Calculated properties

ferroelectric orthorhombic HfO$_2$, complex of Al substituting for Hf and an O monovacancy (AlHf–VO), charge 0, spin 1/2, on the O site with 4 Hf at a mean 2.18 Å, about C1 symmetry, nucleus: Hf with 6 O at 2.03 to 2.22 Å, 3.5 Å from the atom with the most spin by DD-PBE0 on HSE06 geometries (remark: hardly checked against measurements for such a metal; the electron may be partly the host's own; the orbital term is left out, and may be large; the isotropic part lacks core polarization) → ¹⁷⁷Hf Fermi contact hyperfine interaction 110 MHz, axial part (A∥ − A$_{iso}$)/2 of the ¹⁷⁷Hf hyperfine tensor 11.7 MHz